Computed values

According to PBE+U, tetragonal HgEu$_2$Li$_2$ in P4/mbm, tetragonal has a formation energy from the elements of -0.1 eV atom⁻¹. At the PBE level, Nb3AlN4 in P-6m2 shows a formation energy from the elements of -1.0 eV atom⁻¹. According to SevenNet-0 (machine-learned potential), hexagonal Zr$_3$S in P6$_3$22, hexagonal (remark: doubtful: it relaxed to a cell whose proportions differ from the given one's by over 8%) has a formation energy from the elements of -0.7 eV atom⁻¹. According to PW91, trigonal AlScN$_2$ in P3m1, trigonal (remark: doubtful: it includes the strain energy of another functional's geometry) has a formation energy from the elements of -1.5 eV atom⁻¹. At the PBEsol+SOC level, orthorhombic Pt$_2$MoNb in Pmm2, orthorhombic (remark: doubtful: it includes the strain energy of another functional's geometry) shows a formation energy from the elements of -0.5 eV atom⁻¹. At the TPSS level, rhombohedral GaAgNi$_8$Zr$_2$ in R3m, rhombohedral (remark: doubtful: it includes the strain energy of another functional's geometry) shows a formation energy from the elements of -0.4 eV atom⁻¹. According to PBEsol, trigonal InScN$_2$ in P-3m1, trigonal (remark: doubtful: it includes the strain energy of another functional's geometry) has a formation energy from the elements of -1.0 eV atom⁻¹. According to PBEsol, trigonal Nb$_2$TiCN$_2$ in P3m1, trigonal has a formation energy from the elements of -1.2 eV atom⁻¹. According to LDA, PbTiBr6 in P312 has a formation energy from the elements of -1.4 eV atom⁻¹. According to PBEsol, monoclinic Al$_6$Cu$_4$IrRu in P2/m, monoclinic has a formation energy from the elements of -0.3 eV atom⁻¹. According to PBE, cubic Zr$_2$SrBaO$_6$ in Fm-3m, cubic has a formation energy from the elements of -3.4 eV atom⁻¹. According to MACE-MPA-0 (machine-learned potential), trigonal AlCuTi in P3m1, trigonal has a formation energy from the elements of -0.1 eV atom⁻¹. At the PBE level, orthorhombic SnAl$_2$Zr in Pmm2, orthorhombic shows a formation energy from the elements of -0.2 eV atom⁻¹. According to r2SCAN, ZrTi3Si4 in Pm has a formation energy from the elements of -0.8 eV atom⁻¹. At the PBE level, monoclinic Pd$_4$SiGe$_3$ in Pm, monoclinic shows a formation energy from the elements of -0.5 eV atom⁻¹. According to SevenNet-0 (machine-learned potential), orthorhombic ZrSn$_2$GeO$_8$ in Pmm2, orthorhombic has a formation energy from the elements of -1.9 eV atom⁻¹. At the LDA level, tetragonal Ge$_4$Se$_3$Te in P4mm, tetragonal shows a formation energy from the elements of -0.2 eV atom⁻¹. According to MACE-MPA-0 (machine-learned potential), rhombohedral ZnPb$_3$Te$_4$ in R-3m, rhombohedral has a formation energy from the elements of -0.3 eV atom⁻¹. At the PET-OMat-S (machine-learned potential) level, Fe2CoNi in P4/mmm shows a formation energy from the elements of 0.0 eV atom⁻¹. According to PBEsol, InN has a formation energy from the elements of 0.0 eV atom⁻¹. Measurements on it find a formation enthalpy of -4.8 kcal/mol (298 K). According to MACE-MPA-0 (machine-learned potential), tetragonal FeYBC in P4mm, tetragonal has a formation energy from the elements of -0.2 eV atom⁻¹. At the SevenNet-0 (machine-learned potential) level, orthorhombic WTaHf in Imma, orthorhombic shows a formation energy from the elements of -0.1 eV atom⁻¹. According to PBEsol, monoclinic VTaTi$_2$C$_4$ in C2/m, monoclinic has a formation energy from the elements of -0.8 eV atom⁻¹. According to PBEsol, orthorhombic FeSrOTe in Cmcm, orthorhombic has a formation energy from the elements of -1.1 eV atom⁻¹. At the LDA level, monoclinic Al$_3$Cu$_3$Ni in Cm, monoclinic (remark: doubtful: it includes the strain energy of another functional's geometry) shows a formation energy from the elements of -0.3 eV atom⁻¹. At the LDA level, hexagonal NbWS$_4$ in P-6m2, hexagonal (remark: doubtful: it includes the strain energy of another functional's geometry) shows a formation energy from the elements of -1.1 eV atom⁻¹. According to MACE-MPA-0 (machine-learned potential), monoclinic ZnMgO$_2$ in Cm, monoclinic has a formation energy from the elements of -2.2 eV atom⁻¹. At the vdW-DF2 level, monoclinic Zn$_5$Mg$_3$O$_8$ in Pm, monoclinic shows a formation energy from the elements of -2.2 eV atom⁻¹. According to PBE, monoclinic Ta$_2$YLaO$_8$ in C2, monoclinic has a formation energy from the elements of -3.2 eV atom⁻¹. According to PBEsol, rhombohedral InSc$_2$Y$_2$N$_5$ in R3m, rhombohedral has a formation energy from the elements of -1.5 eV atom⁻¹. According to PET-OMAD-S (machine-learned potential), GeSb2SeTe3 in Imm2 has a formation energy from the elements of 0.0 eV atom⁻¹. According to PBE+U, Ba3GdRhO6 in R-3c has a formation energy from the elements of -2.9 eV atom⁻¹.